Computed values

Task: estimate the PBEsol result for Pb2Cd3S3Se2 (R3m, No. 160).
Answer: CBM effective mass 0.21 m_0

Q: What does r2SCAN give for Ba2GaNbO6 (P4/mmm, No. 123) ([100] axis strained uniaxially by -0.8%) (remark: doubtful)?
A: The CBM effective mass is 0.45 m_0.

Task: estimate the r²SCAN+D3(BJ) result for CH3N3O2Se (P-1) (remark: doubtful).
Answer: CBM effective mass 3.49 m_0

Task: estimate the HSE06+D3 result for TaNbI6Br2 (C2, No. 5) ([010] axis strained uniaxially by -0.75%).
Answer: CBM effective mass 1.56 m_0

Q: What does LDA give for zinc-blende SiGe (F-43m) (+2% uniaxial strain along [001], other dimensions held)?
A: The CBM effective mass is 0.27 m_0.

Q: What does PBEsol give for Cd3GeS3Te (Amm2, No. 38) ((001) in-plane biaxial strain of -4.5%)?
A: The CBM effective mass is 0.26 m_0.

Q: What does HSE06 give for RaSrO4 (C2/m, No. 12) (pressure: 12 GPa)?
A: The CBM effective mass is 0.53 m_0.

Task: estimate the r2SCAN result for Mg2LaTaO6 (R-3, No. 148) ([11-20] axis strained uniaxially by +3%) (remark: doubtful: two programs disagree under PBEsol).
Answer: CBM effective mass 1.04 m_0

Q: What does HSE06+D3(BJ) give for UO2Cl2 (R-3m, No. 166) (remark: doubtful)?
A: The CBM effective mass is 7.74 m_0.

Task: estimate the LDA result for In2Al3P5 (R3m, No. 160) ((0001) in-plane biaxial strain of -2%).
Answer: CBM effective mass 0.34 m_0

Task: estimate the r2SCAN result for CdH2F4 (Fddd, No. 70).
Answer: CBM effective mass 0.50 m_0

Q: What does N12 give for BaBi2O6 (C2/c, No. 15)?
A: The CBM effective mass is 0.48 m_0.

Q: What does PBEsol give for LiBrF6 (R-3m, No. 166) (remark: doubtful)?
A: The CBM effective mass is 2.72 m_0.

Q: What does LDA give for Ga2TeSe4 (I4/m)?
A: The CBM effective mass is 0.23 m_0.

Q: What does r2SCAN give for SrSnO3 (Imma) (-1% biaxial strain in the (100) plane)?
A: The CBM effective mass is 0.34 m_0.

Q: What does HSE06 give for Cs2Na2NiPdSe4 (Pmm2)?
A: The CBM effective mass is 0.55 m_0.